RPBE//rev-vdW-DF2 run on elementary step O2* → 2O* on Ir(111) with an O precoverage of 5.8 × 10¹⁴ atoms/cm², simulation cell of 1.03 nm² in the surface plane (remark: not checked against measurements) finished: ΔE of reaction with adsorbates at infinite separation = -1.53 eV
rev-vdW-DF2 run on Si3H8_ads → SiH3SiHSiH3_ads + H_ads step on the Ru/Si-terminated surface of CsCl-type RuSi(110) (remark: not checked against measurements; an adsorbate has partly split; a bond is so stretched that an adsorbate may be little more than its pieces) finished: ΔE of reaction with adsorbates at infinite separation = 0.35 eV
r2SCAN+rVV10//rev-vdW-DF2 run on the reaction CH2C(O)CHCCH* → CH2CCHCCH* + O* on Al/Ir-terminated IrAl(110) (remark: not checked against measurements) finished: ΔE of reaction with adsorbates at infinite separation = 0.34 eV
RPBE//rev-vdW-DF2 run on step in which adsorbed CH3C(CH)CH2 and adsorbed O react to give adsorbed CH3C(CH)CH and adsorbed OH on Mo(110) (remark: not checked against measurements) finished: ΔE of reaction with adsorbates at infinite separation = 0.70 eV
ωB97M-V//r2SCAN+rVV10 run on amorphous SiO2 with 4.1 OH per nm², reaction O-[C5H13O2Si]* + Hf(OtBu)4 → O-Hf(OtBu)3* + [C5H13O2Si]OtBu (Hf(OtBu)4 = tetrakis(tert-butoxo)hafnium) at a full inhibitor layer of trimethoxy(propyl)silane (bound by Si(nPr)(OMe)3 + H* → SiC5H13O2* + CH4O; 2.8 per nm²), less one molecule per cell,, 1.45 nm² cell (remark: not checked against measurements; one patch of a glass that a learned potential made; the separated products may be too high; the slab has a lower form) finished: ΔE, separated reactants → separated products = -0.58 eV
optB88-vdW//rev-vdW-DF2 run on the reaction CH3CH(CH3)CH3* → CH3C(CH3)CH3* + H* on Si-terminated tetragonal WSi2(112) (remark: not checked against measurements) finished: ΔE of reaction with adsorbates at infinite separation = -0.83 eV
RPBE//rev-vdW-DF2 run on reaction Rh(MeCp)(chd)* → Rh(cyclo[CH2CHCHCHCHCH])(MeCp)* + H* on Rh(111), chd: 1,3-cyclohexadiene (remark: this method puts whole depositions too far uphill) finished: ΔE of reaction with adsorbates at infinite separation = -0.91 eV
rev-vdW-DF2//r2SCAN+rVV10 run on otherwise clean GaP(001)-2×4 with mixed dimers, reaction H* + H* → H2(g) (recombinative desorption) at the two atoms of one dimer (Ga-H and P-H), 2.36 nm² cell (remark: not checked against measurements; the surface rearranged as it relaxed) finished: reaction energy with products at infinite separation = 0.40 eV, reaction energy with products still adsorbed = 0.37 eV, product desorption energy = 0.04 eV
HSE06-D3(BJ)//r2SCAN+rVV10 with a ωB97M-V cluster correction run on (100)-oriented Si0.5Ge0.5 with a 2×1 surface whose dimer atoms each carry one H, etch step (*Si)GeH3 + *Si-H → *Si + *Si + GeH4(g) (GeH4 leaving, with a neighbour's H; once the site has reacted with 2 H2), Ge site with initial Ge-H bond lengths of 1.53, 1.53 and 1.54 Å and Ge-Si of 2.39 Å, cleavage of the 2.39 Å bond, 1.22 nm² surface cell (remark: not checked against measurements; may include the relief of strain in an etched pit; one random arrangement of the alloy) finished: reaction energy (to the adsorbed products, before desorption) = 1.94 eV
optB88-vdW//rev-vdW-DF2 run on the reaction CCHOH* + O* → CCHO* + OH* on Ru(0001) (remark: not checked against measurements) finished: ΔE of reaction with adsorbates at infinite separation = 0.56 eV
RPBE//rev-vdW-DF2 run on Ta(CH3)2(NH2)Cl2(ads) → Ta(CH3)(NH2)Cl2(ads) + CH3(ads) on ε-TaN(10-11) (N termination) (remark: this method puts whole depositions too far uphill) finished: ΔE of reaction with adsorbates at infinite separation = -0.88 eV
r2SCAN+rVV10 run on amorphous Si3N4 with 4.3 NH2 and 4.3 NH per nm², reaction NH2* + aniline → NHPh* + NH3, 1.16 nm² cell (remark: not checked against measurements; its edge-sharing tetrahedra may be unusually reactive; one patch of a glass that a learned potential made; the slab has a lower form) finished: reaction energy from the separated reactants to the adsorbed products = -0.78 eV, ΔE, separated reactants → separated products = -0.27 eV, by-product desorption energy = 0.51 eV